Computed values

inverse spinel cobalt gallate (#74) | r2SCANh | cell volume per atom 10.1 Å³/atom